crystal; system; functional; remark; O 1s binding energy (referenced to the vacuum level of the adsorbate-free surface, calibrated to one measured line) [eV]; XPS chemical shift of O 1s from the substrate component [eV]
amorphous SiO2 surface with OH at an areal density of 4.1 nm⁻²; "O atom (in O2S; bonded to S) of reacted SO2 (inserted into a surface Si-O bond), surface coverage 0.69 nm⁻²"; HSE06 ΔSCF on r2SCAN+rVV10 geometries; "its lab check passed, but had no case like this; one small patch, and a learned potential made the glass; the surface is metastable, as it has a lower form; other products may be lower"; 538.18; 0.01
clean α-Al2O3(0001); "surface O atom (bonded to 3 Al, and to Si of the adsorbate; 0.1 Å below the adsorbate-free surface's top heavy atom; one of 2 alike) beside reacted trisilylamine (split into H8NSi3 (on Al and O) and H (on Al)), surface coverage 0.73 nm⁻²"; PBEsol ΔSCF on r2SCAN+rVV10 geometries; "its lab check passed, but had no case like this; other products may be lower"; 536.47; 1.00